Calculated properties

Formula  Symmetry  Theory  Energy offset between the first and second valence bands [eV]
AgAsS2  R-3  r2SCAN  0.00
LiAcOsH6  P-6m2  r2SCAN  1.03
TlCdBr3  No. 62  r2SCAN+rVV10  0.00
C21H14BrNO  No. 2  r2SCAN+rVV10  0.01
Ba2AcPaAs4  P2/m  r2SCAN+rVV10  0.23
Ca4BiNTe  No. 63  r2SCAN+rVV10  0.00
Ga2Te2Se  No. 9  r2SCAN+rVV10  0.00
K4W2O6S2·3H2O  No. 15  r2SCAN  0.00
Ag2TeS  P21  r2SCAN  0.52
MgSn2O2(PO4)2  No. 43  r2SCAN  0.00
BaSrSeS  No. 160  r2SCAN+rVV10  0.00
Mg2Cd2TeSe3  C2  r2SCAN+rVV10  0.00
Rb2YBiSe4  No. 10  r2SCAN+rVV10  0.29
K10SrSi12  No. 217  r2SCAN  0.00
Rb2SrCl4  No. 55  r2SCAN+rVV10  0.00
KLa2TaO6  No. 12  r2SCAN  0.00
Rb3CuS2  No. 167  r2SCAN+rVV10  0.00
Na2(NH3)3BC3N3  No. 36  r2SCAN+rVV10  0.13
LiBaSF  No. 129  r2SCAN  0.00
Nb3Se5Cl7  No. 11  r2SCAN+rVV10  0.15
Mg2TiSiN4  No. 31  r2SCAN  0.00
Y3SbO3  No. 12  r2SCAN  0.05
CsAsBrF3  No. 2  r2SCAN  0.04
Li9NS3  No. 221  r2SCAN  0.00